Within DFT (LDA), AgCu6 (No. 166) is found to have a calculated band gap of 0.00 eV.

Within DFT-HSE06, Mn2CoMg (No. 216) (remark: doubtful) is found to have a density of states within about 0.2 eV of the Fermi level of 0.302 states/eV per atom, a spin polarisation near the Fermi level of 83.27 % and a largest spin moment on one atom of 4.095 μB.

CaLaIrAu (Amm2) was studied in PET-OMat-S (machine-learned potential), where its shear modulus (Hill average) equals 26.60 GPa, its Young's modulus (Hill average) equals 70.59 GPa, its Poisson's ratio (Hill average) equals 0.327, its longitudinal speed of sound in a polycrystal equals 3.304 km/s, its transverse speed of sound in a polycrystal equals 1.676 km/s and its elastic Debye temperature equals 191.5 K.

Within DFT-PBEsol, CoNi2InSb (No. 187) (uniaxial [1-100] strain of -0.75%) is found to have a density of states within about 0.2 eV of the Fermi level of 0.881 states/eV per atom, an energy relative to the unstrained cell of 0.382 meV/atom and a uniaxial stress, positive in tension of -1.085 GPa.